{"formula": "monoclinic CaY2ZrAs4", "sg": "P2/m", "case": "Na substituting for Ca, 1-in-4 replacement", "xc": "r²SCAN", "cell length a [Å]": 6.981, "unit cell dimension b [Å]": 4.052, "lattice constant c [Å]": 7.083, "average bond length at the dopant site (6 nearest neighbors) [Å]": 2.894, "change in cell volume per atom [%]": -0.178}
{"formula": "monoclinic BaSrPd2Te2", "sg": "Pc", "xc": "MACE-MPA-0 (machine-learned potential)", "polycrystalline transverse sound velocity [km/s]": 1.759, "ΘD (elastic) [K]": 189.7}
{"formula": "monoclinic Ca2Pd6Ga(001) slab", "sg": "C2/m", "case": "film thickness 11.7 Å", "xc": "r²SCAN", "electronic density of states near the Fermi level (within about 0.2 eV) [states/eV per atom]": 0.330}
{"formula": "CdZn2SSe2", "sg": "Cm", "xc": "GGA-PBEsol", "average volume per atom [A^3/atom]": 23.0}
{"formula": "monoclinic RbBeCl3", "sg": "C2/m", "xc": "GW (G0W0 from r²SCAN)", "calculated largest gap near EF [eV]": 8.311, "calculated electronic gap between occupied and empty levels [eV]": 8.311}
{"formula": "Au13Ag3", "sg": "Amm2", "case": "Cu substituting for Ag (next to 2 Ag and 10 Au), 1 in 6", "xc": "DFT-LDA", "remark": "doubtful: it includes the strain energy of another functional's geometry", "substitution energy E_sub [eV]": 0.26}
{"formula": "triclinic SnAu2F8", "sg": "P-1", "case": "atomically thin sheet, 1L", "xc": "DFT-LDA", "ionization potential [eV]": 8.80}
{"formula": "orthorhombic Pd6Au5Al(001) slab", "sg": "Immm", "case": "film thickness 18.7 Å", "xc": "r²SCAN", "work function Φ [eV]": 5.09}
{"formula": "monoclinic WMo2Al8(100) slab", "sg": "C2/m", "case": "film thickness 9.0 Å", "xc": "GGA-PBEsol", "surface formation energy [J/m²]": 2.44}
{"formula": "La2GaAl5", "sg": "Amm2", "case": "(010) surface, 13.2 Å film", "xc": "GGA-PBEsol", "remark": "doubtful", "electronic density of states near the Fermi level (within about 0.2 eV) [states/eV per atom]": 0.529}
{"formula": "monoclinic Ba2P7Br", "sg": "P2_1/m", "case": "As substituting for P (site 5 of 5), 1-in-28 replacement", "xc": "GGA-PBEsol", "remark": "doubtful: the cell isn't fully relaxed", "substitution energy E_sub [eV]": 0.27}
{"formula": "chalcopyrite ZnSiP2", "sg": "I-42d", "xc": "GW (G0W0 from PBEsol)", "calculated largest gap near EF [eV]": 1.808, "calculated electronic gap between occupied and empty levels [eV]": 1.808, "experiment": "band gap 2.13 eV (chalcopyrite, 300 K, pseudodirect, undoped)"}
{"formula": "tetragonal TiMo7", "sg": "P4/mmm", "case": "Nb substituting for Mo (site 2 of 4), 1-in-28 replacement", "xc": "GGA-PBEsol", "substitution energy E_sub [eV]": -0.06}
{"formula": "rhombohedral AcFBrI", "sg": "R3m", "xc": "HSEsol", "remark": "doubtful", "mh* (harmonic average over directions) [m₀]": 0.913}
{"formula": "trigonal Yb6O6SeS2", "sg": "P-31m", "xc": "r²SCAN", "mh* (harmonic average over directions) [m₀]": 0.781, "50th-percentile optical transition energy [eV]": 8.010, "formation energy referenced to the P-3m1 phases of Yb2O2Se and Yb2O2S [meV/atom]": 4.885}
{"formula": "cubic RhSbS", "sg": "P2_13", "xc": "HSE", "calculated energy gap [eV]": 1.55}
{"formula": "tetragonal Pt5Cu(110) slab", "sg": "P4/mmm", "case": "film thickness 3.9 Å", "xc": "HSE", "work function Φ [eV]": 5.72}
{"formula": "4H-cadmium dibromide", "case": "atomically thin sheet, 2-layer", "xc": "GW (G0W0 from r²SCAN)", "calculated energy gap [eV]": 5.46, "experiment": "bulk CdBr2 (R-3m): band gap 4.47 eV"}
{"formula": "monoclinic H2MnAsO5", "sg": "C2/c", "case": "neutral O vacancy (next to 1 As and 1 Mn), 36-atom supercell", "xc": "HSE", "remark": "not the ground state", "mean radial displacement of the defect's first coordination shell (positive outward) [Å]": -0.078, "displacement d_max of the most displaced host atom [Å]": 0.215}
{"formula": "hexagonal AuCu6Sn5", "sg": "P-6m2", "xc": "HSE", "electronic density of states near the Fermi level (within about 0.4 eV) [states/eV per atom]": 0.303}
{"formula": "Zr3TaSe8", "case": "atomically thin sheet", "xc": "r²SCAN", "electronic density of states near the Fermi level (within about 0.4 eV) [states/eV per atom]": 0.308}
{"formula": "triclinic Sc5SeS5", "sg": "P-1", "case": "Al substituting for Sc (site 2 of 3), 1-in-15 replacement", "xc": "r²SCAN", "electronic density of states near the Fermi level (within about 0.4 eV) [states/eV per atom]": 0.382}
{"formula": "trigonal RuCoCu2Al6", "sg": "P3m1", "case": "neutral Cu vacancy (next to 8 Al and 3 Co), 30-atom cell, μi = μi(pure element)", "xc": "HSE", "remark": "doubtful: it includes the strain energy of another functional's geometry", "E_f [eV]": 1.27}
{"formula": "tetragonal Li2Ag2TiS4", "sg": "I-42m", "case": "Zr substituting for Ti, 1-in-4 replacement", "xc": "r²SCAN+D3(BJ)-ATM", "substitution energy E_sub [eV]": -0.31}